Computed values

Compound	System	Functional	Remark	Core-level Co 2p3/2 binding-energy shift (relative to the substrate's own line) [eV]
clean Co(0001)	surface Co atom (bonded to 9 Co, and to C and Al of the adsorbate; 0.1 Å above the adsorbate-free surface's top heavy atom) beside the adsorbed product of the step AlMe* → Al* + Me* (earlier: AlMe3 monomer dissociates at its bond to Me, then the fragment gives Me to the face), coverage 1.19 per nm²	PBEsol ΔSCF on r2SCAN+rVV10 geometries	its lab check passed, but had no case like this; the product may have lower forms; about the mean of a spin-split line	-0.20